First-principles data

zircon-type hafnium(IV) silicate, H interstitial neighboring B replacing Si, charge +1, spin 1/2, about C1 symmetry, nucleus: Si with 4 O at 1.62 to 1.63 Å, 3.2 Å from the atom with the most spin by PBEsol on HSE06 geometries (remark: the isotropic part lacks core polarization) -> A_iso(²⁹Si) 2.34 MHz, ²⁹Si anisotropic HFCC A_aniso (A∥ = A_iso + 2A_aniso) -0.25 MHz